First-principles data

Within DFT-PBEsol, the neutral vacancy (V_Cu) in hcp copper ((0001)-oriented, in-plane biaxial strain of +2%, supercell size 36 atoms) is found to have an average outward displacement of the defect's nearest neighbors of -0.023 Å and a maximum atomic displacement in the host lattice of 0.028 Å. A neutral C vacancy (site 3 of 3) in ZrTa5C6 in P-3m1 (36-atom cell) was studied in DFT-r2SCAN, where its average outward displacement of the defect's nearest neighbors equals 0.109 Å and its maximum atomic displacement in the host lattice equals 0.123 Å. Within PBE+D3(BJ), a neutral Se monovacancy (V_Se) (site 3 of 3) in trigonal ordered MoSe1.5Te0.5 in P3m1, #156 (24 atoms per supercell) is found to have an average outward displacement of the defect's nearest neighbors of -0.036 Å and a maximum atomic displacement in the host lattice of 0.046 Å. A neutral Mo monovacancy (V_Mo) (next to 6 Se) in trigonal WMoSe3Te in P3m1, #156 (36 atoms per supercell) was studied in PBE+D3(BJ), where its average outward displacement of the defect's nearest neighbors equals 0.001 Å and its maximum atomic displacement in the host lattice equals 0.048 Å. A neutral Pb vacancy in PbGe3 in P-4m2 (32-atom cell) was studied in DFT-PBE, where its average outward displacement of the defect's nearest neighbors equals -0.522 Å and its maximum atomic displacement in the host lattice equals 0.668 Å. A neutral Sb vacancy in In2AsSb in P-4m2 (32-atom cell) was studied in DFT-r2SCAN, where its average outward displacement of the defect's nearest neighbors equals -0.474 Å and its maximum atomic displacement in the host lattice equals 0.682 Å. A neutral Si vacancy (site 6 of 6) in Ti7NiSi8 in Cm (32-atom cell) was studied in DFT-PBE, where its average outward displacement of the defect's nearest neighbors equals -0.020 Å and its maximum atomic displacement in the host lattice equals 0.281 Å. A neutral Al vacancy in alpha-NaAlO2 in R-3m (52-atom cell) was studied in DFT-PBE, where its average outward displacement of the defect's nearest neighbors equals 0.168 Å and its maximum atomic displacement in the host lattice equals 0.182 Å. A neutral Zn monovacancy (v_Zn) in monoclinic ZnV2O6 (zinc metavanadate) in C2, #5 (36 atoms per supercell) was studied in DFT-PBE, where its average outward displacement of the defect's nearest neighbors equals 0.123 Å and its maximum atomic displacement in the host lattice equals 0.831 Å. A neutral As monovacancy (V_As) (site 6 of 6) in monoclinic ordered Ga0.5Al0.5As in Cm, #8 (36 atoms per supercell) was studied in DFT-r2SCAN, where its average outward displacement of the defect's nearest neighbors equals -0.127 Å and its maximum atomic displacement in the host lattice equals 0.420 Å. Neutral As on the In site (As_In) in orthorhombic InAlAsSb in Pmm2, #25 (32 atoms per supercell) was studied in DFT-PBE, where its average outward displacement of the defect's nearest neighbors equals -0.022 Å and its maximum atomic displacement in the host lattice equals 0.089 Å. Within DFT-r2SCAN, a neutral S monovacancy (V_S) (site 3 of 3) in trigonal ordered ZnS0.75Se0.25 in P3m1, #156 (32 atoms per supercell) is found to have an average outward displacement of the defect's nearest neighbors of -0.227 Å and a maximum atomic displacement in the host lattice of 0.701 Å. Within DFT-PBEsol, a neutral C monovacancy (V_C) (site 2 of 3) in orthorhombic ordered Ta0.75Nb0.25C in Pmmm, #47 (32 atoms per supercell) is found to have an average outward displacement of the defect's nearest neighbors of 0.075 Å and a maximum atomic displacement in the host lattice of 0.082 Å. Neutral Pb on the Sn site (Pb_Sn) in rhombohedral PbSnSeTe in R3m, #160 (28 atoms per supercell) was studied in DFT-PBEsol, where its average outward displacement of the defect's nearest neighbors equals 0.056 Å and its maximum atomic displacement in the host lattice equals 0.073 Å. A neutral P monovacancy (V_P) (site 3 of 3) in orthorhombic GaAlPAs in Pmm2, #25 (24 atoms per supercell) was studied in DFT-r2SCAN (remark: doubtful: the cells may differ in a second way, such as a distortion that only some of them made, so their differences needn't come from the stated change), where its average outward displacement of the defect's nearest neighbors equals -0.108 Å and its maximum atomic displacement in the host lattice equals 0.877 Å. A neutral N monovacancy (V_N) in trigonal Ga2NP in P3m1, #156 (36 atoms per supercell) was studied in DFT-PBEsol, where its average outward displacement of the defect's nearest neighbors equals -0.087 Å and its maximum atomic displacement in the host lattice equals 0.831 Å. A neutral Ge-on-Pd antisite in PdNiGeSi in P21/m (32-atom cell) was studied in DFT-PBEsol, where its average outward displacement of the defect's nearest neighbors equals 0.039 Å and its maximum atomic displacement in the host lattice equals 0.317 Å. Within r²SCAN+D3(BJ), a neutral S vacancy (site 4 of 4) in W3MoS4Te4 in Pm (24-atom cell) is found to have an average outward displacement of the defect's nearest neighbors of 0.125 Å and a maximum atomic displacement in the host lattice of 0.188 Å. Within DFT-PBEsol, a neutral In vacancy in InGaAl2O6 in R3 (40-atom cell) is found to have an average outward displacement of the defect's nearest neighbors of 0.090 Å and a maximum atomic displacement in the host lattice of 0.367 Å. Within PBE+D3(BJ), a neutral Cl monovacancy (V_Cl) in monoclinic NbS2Cl2 in C2/m, #12 (30 atoms per supercell) is found to have an average outward displacement of the defect's nearest neighbors of 0.124 Å and a maximum atomic displacement in the host lattice of 0.179 Å. Within PBE+D3(BJ), a neutral Se monovacancy (V_Se) (site 2 of 3) in monoclinic Bi2Sb2S3Se3 in Cm, #8 (30 atoms per supercell) is found to have an average outward displacement of the defect's nearest neighbors of -0.177 Å and a maximum atomic displacement in the host lattice of 0.381 Å. A neutral Se monovacancy (V_Se) (next to 3 Ta) in trigonal TaWS2Se2 in P3m1, #156 (24 atoms per supercell) was studied in r²SCAN+rVV10, where its average outward displacement of the defect's nearest neighbors equals 0.167 Å and its maximum atomic displacement in the host lattice equals 0.396 Å. Within DFT-r2SCAN, a neutral N-on-Ge antisite in Ge3Si3N8 in P-6 (28-atom cell) is found to have an average outward displacement of the defect's nearest neighbors of -0.185 Å and a maximum atomic displacement in the host lattice of 0.340 Å. A neutral C monovacancy (V_C) (site 1 of 3) in rhombohedral Ti8C5 in R-3m, #166 (26 atoms per supercell) was studied in DFT-PBE, where its average outward displacement of the defect's nearest neighbors equals 0.060 Å and its maximum atomic displacement in the host lattice equals 0.064 Å.